orthorhombic SnTiPbBaO6 (Pmmm) by DFT (PBEsol) (remark: doubtful: the cell and its end members may not have kept one structure) -> energy of mixing from Ba2TiSnO6 and Pb2TiSnO6 in the P4/mmm structure 1.066 meV/atom